| compound | method | remark | result |
|---|---|---|---|
| gas-phase reaction Hf(OMe)4(OMe2) → Hf(OMe)4 + Me2O | a collision-limit estimate on CCSD(T)//PBE0-D3(BJ) | not checked against measurements | log10 of an upper bound on the high-pressure rate constant in s⁻¹ (200 °C) 11.9; log10 of an upper bound on the high-pressure rate constant in s⁻¹ (300 °C) 12.8 |
| gas-phase reaction SnF2(OH)2 → SnF(OH)2 + F | a collision-limit estimate on CCSD(T)//PBE0-D3(BJ) | not checked against measurements | log10 of an upper bound on the high-pressure rate constant in s⁻¹ (200 °C) -34.2; log10 of an upper bound on the high-pressure rate constant in s⁻¹ (300 °C) -25.3; log10 of an upper bound on the high-pressure rate constant in s⁻¹ (400 °C) -19.0 |
| gas-phase reaction InCl2(NiPr2) → InCl2 + NiPr2 | a collision-limit estimate on r2SCAN-D4//PBE0-D3(BJ) | not checked against measurements | log10 of an upper bound on the high-pressure rate constant in s⁻¹ (200 °C) -3.1; log10 of an upper bound on the high-pressure rate constant in s⁻¹ (300 °C) 0.9; log10 of an upper bound on the high-pressure rate constant in s⁻¹ (400 °C) 3.7 |
| the gas-phase reaction AlBr3(NMe3) → AlBr3 + NMe3 | a collision-limit estimate on CCSD(T)//PBE0-D3(BJ) | not checked against measurements | log10 of an upper bound on the high-pressure rate constant in s⁻¹ (200 °C) -1.1; log10 of an upper bound on the high-pressure rate constant in s⁻¹ (300 °C) 2.4; log10 of an upper bound on the high-pressure rate constant in s⁻¹ (400 °C) 4.9 |